DFT results

PtNiCo2 (Pmm2) by r2SCAN -> net spin moment 1.27 μ_B/atom